| Compound | Symmetry | System | Method | Remark | Result |
|---|---|---|---|---|---|
| Ba₃Ge₆O₉N₄ | P3, no. 143 | p-type carriers | HSE06 + spin-orbit coupling | The holes are so heavy that they may hop rather than move in bands, which the calculation assumes | Seebeck coefficient at 600 K (doping 1e+18 per cm³) 793 μV/K; Seebeck coefficient at 600 K (doping 1e+19 per cm³) 594 μV/K; Seebeck coefficient at 600 K (doping 1e+20 per cm³) 395 μV/K; Seebeck coefficient at 600 K (doping 1e+21 per cm³) 192 μV/K |
| Bi₃NbO₇ | P-1, no. 2 | p-type carriers | r2SCAN + spin-orbit coupling | - | Seebeck coefficient at 600 K (doping 1e+18 per cm³) 686 μV/K; Seebeck coefficient at 600 K (doping 1e+19 per cm³) 488 μV/K; Seebeck coefficient at 600 K (doping 1e+20 per cm³) 295 μV/K; Seebeck coefficient at 600 K (doping 1e+21 per cm³) 118 μV/K |
| LaScGeO5 | C2/c | electrons | r2SCAN + spin-orbit coupling | - | Seebeck coefficient at 600 K (doping 1e+18 per cm³) -510 μV/K; Seebeck coefficient at 600 K (doping 1e+19 per cm³) -314 μV/K; Seebeck coefficient at 600 K (doping 1e+20 per cm³) -137 μV/K; Seebeck coefficient at 600 K (doping 1e+21 per cm³) -26 μV/K |
| TlErSe₂ | R-3m, no. 166 | p-type carriers | r2SCAN + spin-orbit coupling | - | Seebeck coefficient at 600 K (doping 1e+18 per cm³) 431 μV/K; Seebeck coefficient at 600 K (doping 1e+19 per cm³) 240 μV/K; Seebeck coefficient at 600 K (doping 1e+20 per cm³) 89 μV/K |
| Cu₂ZrTe₃ | C2/m, no. 12 | p-type carriers | HSE06 + spin-orbit coupling | - | Seebeck coefficient at 600 K (doping 1e+18 per cm³) 58 μV/K; Seebeck coefficient at 600 K (doping 1e+19 per cm³) 170 μV/K; Seebeck coefficient at 600 K (doping 1e+20 per cm³) 109 μV/K |
| C₁₄H₆AgN₇O₃ | Cm, no. 8 | p-type carriers | r2SCAN + spin-orbit coupling | - | Seebeck coefficient at 600 K (doping 1e+18 per cm³) 715 μV/K; Seebeck coefficient at 600 K (doping 1e+19 per cm³) 516 μV/K; Seebeck coefficient at 600 K (doping 1e+20 per cm³) 316 μV/K; Seebeck coefficient at 600 K (doping 1e+21 per cm³) 100 μV/K |
| Ba₃Bi₂O₆ | I4/mmm, no. 139 | electron carriers | r2SCAN + spin-orbit coupling | The undoped crystal's own electrons and holes change the coefficient by 10 μV/K or more up to 10¹⁸ per cm³ at 600 K and up to 10¹⁹ at 900 K, and the second set's often at heavier doping and lower temperature too. Those values, of which some even have their sign reversed, hang on the gap, and on giving electrons and holes the same relaxation time. r2SCAN usually makes a gap too narrow. HSE06 gives these bands a gap of 1.01 eV | Seebeck coefficient at 600 K (doping 1e+18 per cm³) -546 μV/K; Seebeck coefficient at 600 K (doping 1e+19 per cm³) -473 μV/K; Seebeck coefficient at 600 K (doping 1e+20 per cm³) -276 μV/K; Seebeck coefficient at 600 K (doping 1e+21 per cm³) -82 μV/K |
| Au2O3 | Fdd2 | holes | r2SCAN + spin-orbit coupling | The undoped crystal's own electrons and holes change the coefficient by 10 μV/K or more up to 10¹⁸ per cm³ at 900 K, and the second set's often at heavier doping and lower temperature too. Those values hang on the gap, and on giving electrons and holes the same relaxation time. r2SCAN usually makes a gap too narrow. HSE06 gives these bands a gap of 2.47 eV | Seebeck coefficient at 600 K (doping 1e+18 per cm³) 775 μV/K; Seebeck coefficient at 600 K (doping 1e+19 per cm³) 576 μV/K; Seebeck coefficient at 600 K (doping 1e+20 per cm³) 379 μV/K; Seebeck coefficient at 600 K (doping 1e+21 per cm³) 187 μV/K |
| ordered MgSe₀.₅S₀.₅ | R-3m, no. 166 | electron carriers | r2SCAN + spin-orbit coupling | - | Seebeck coefficient at 600 K (doping 1e+18 per cm³) -539 μV/K; Seebeck coefficient at 600 K (doping 1e+19 per cm³) -342 μV/K; Seebeck coefficient at 600 K (doping 1e+20 per cm³) -159 μV/K; Seebeck coefficient at 600 K (doping 1e+21 per cm³) -46 μV/K |
| cubic Pb₂MgWO₆ | - | electron carriers | HSE06 + spin-orbit coupling | - | Seebeck coefficient at 600 K (doping 1e+18 per cm³) -702 μV/K; Seebeck coefficient at 600 K (doping 1e+19 per cm³) -504 μV/K; Seebeck coefficient at 600 K (doping 1e+20 per cm³) -311 μV/K; Seebeck coefficient at 600 K (doping 1e+21 per cm³) -148 μV/K |
| InAl₂N₃ | Cmc2₁, no. 36 | p-type carriers | r2SCAN + spin-orbit coupling | - | Seebeck coefficient at 600 K (doping 1e+18 per cm³) 794 μV/K; Seebeck coefficient at 600 K (doping 1e+19 per cm³) 596 μV/K; Seebeck coefficient at 600 K (doping 1e+20 per cm³) 402 μV/K; Seebeck coefficient at 600 K (doping 1e+21 per cm³) 221 μV/K |
| YAgW₂O₈ | C2/m, no. 12 | electron carriers | HSE06 + spin-orbit coupling | - | Seebeck coefficient at 600 K (doping 1e+18 per cm³) -761 μV/K; Seebeck coefficient at 600 K (doping 1e+19 per cm³) -562 μV/K; Seebeck coefficient at 600 K (doping 1e+20 per cm³) -364 μV/K; Seebeck coefficient at 600 K (doping 1e+21 per cm³) -162 μV/K |
| Li2PtO3 | C2/m | electrons | HSE06 + spin-orbit coupling | - | Seebeck coefficient at 600 K (doping 1e+18 per cm³) -704 μV/K; Seebeck coefficient at 600 K (doping 1e+19 per cm³) -506 μV/K; Seebeck coefficient at 600 K (doping 1e+20 per cm³) -311 μV/K; Seebeck coefficient at 600 K (doping 1e+21 per cm³) -145 μV/K |
| Al₈C₃N₄ | R-3m, no. 166 | electron carriers | r2SCAN + spin-orbit coupling | The undoped crystal's own electrons and holes change the coefficient by 10 μV/K or more up to 10²¹ per cm³ at 300 K, up to 10²¹ at 600 K and up to 10²¹ at 900 K, and the second set's often at heavier doping and lower temperature too. Those values hang on the overlap, and on giving electrons and holes the same relaxation time. r2SCAN can close a real gap. HSE06 gives these bands no gap | Seebeck coefficient at 600 K (doping 1e+18 per cm³) -1 μV/K; Seebeck coefficient at 600 K (doping 1e+19 per cm³) -1 μV/K; Seebeck coefficient at 600 K (doping 1e+20 per cm³) -1 μV/K; Seebeck coefficient at 600 K (doping 1e+21 per cm³) -3 μV/K |
| BaAg₂SnSe₄ | I222, no. 23 | p-type carriers | r2SCAN + spin-orbit coupling | The undoped crystal's own electrons and holes change the coefficient by 10 μV/K or more up to 10¹⁸ per cm³ at 600 K and up to 10¹⁹ at 900 K, and the second set's often at heavier doping and lower temperature too. Those values hang on the gap, and on giving electrons and holes the same relaxation time. r2SCAN usually makes a gap too narrow. HSE06 gives these bands a gap of 0.88 eV | Seebeck coefficient at 600 K (doping 1e+18 per cm³) 385 μV/K; Seebeck coefficient at 600 K (doping 1e+19 per cm³) 271 μV/K; Seebeck coefficient at 600 K (doping 1e+20 per cm³) 108 μV/K |
| GeSb₄S₇ | P2₁/m, no. 11 | p-type carriers | r2SCAN + spin-orbit coupling | The undoped crystal's own electrons and holes change the coefficient by 10 μV/K or more up to 10¹⁸ per cm³ at 900 K, and the second set's often at heavier doping and lower temperature too. Those values hang on the gap, and on giving electrons and holes the same relaxation time. r2SCAN usually makes a gap too narrow. HSE06 gives these bands a gap of 1.58 eV | Seebeck coefficient at 600 K (doping 1e+18 per cm³) 642 μV/K; Seebeck coefficient at 600 K (doping 1e+19 per cm³) 444 μV/K; Seebeck coefficient at 600 K (doping 1e+20 per cm³) 251 μV/K; Seebeck coefficient at 600 K (doping 1e+21 per cm³) 93 μV/K |